DFT results

[HISS] F_O defect in melt-quenched amorphous InGaZnO4 (quench rate: 270 K/ps) (remark: a learned potential made the glass; not checked against measurements; some of its traps are shallow in r2SCAN, and may ionise in a larger cell): site-to-site standard deviation of the +1/-1 thermodynamic transition level = 0.27 eV
[optB88-vdW//rev-vdW-DF2] dissociation of adsorbed SiHCl into adsorbed SiH and an adsorbed Cl atom on Si-terminated IrSi(011) (axes b < a < c) (remark: the same calculation in rev-vdW-DF2 missed its lab check; no saddle, as the path falls straight to the products): barrier along the proposed path, relative to the adsorbed reactant = 0.36 eV